First-principles data

Crystal; Symmetry; Functional; Volume [Å³ per atom]
RuVCN; P63mc, No. 186; SevenNet-l3i5 (machine-learned potential); 9.7